{"formula": "SiO₂ film on the Si(111) substrate", "case": "Si atom (bonded to 1 H at 1.59 Å and 3 Si at 2.33 to 2.34 Å; bonded to the added H; 7.4 Å into the Si from the interface) at interstitial H (charge +1; 9.0 Å into the Si from the interface) in a stack", "xc": "HSE06", "remark": "one small model of the interface", "ground-state IAO charge of Si [e]": 0.22}
{"formula": "nitrided SiO₂ on the (0001) and (000-1) faces of 4H-SiC", "case": "Si atom (bonded to 1 H at 1.46 Å, 2 O at 1.62 to 1.65 Å and 1 N at 1.72 Å; bonded to the added H; 1.8 Å into the amorphous SiO2 from the interface at the Si face (0001) of 4H-SiC) at an O vacancy with added H (charge 0; spin moment 1 μB; 1.6 Å into the amorphous SiO2 from the interface at the Si face (0001) of 4H-SiC) in a stack", "xc": "HSE06", "remark": "one small model of the interface; a lower structure may be missing", "ground-state IAO charge of Si [e]": 1.46}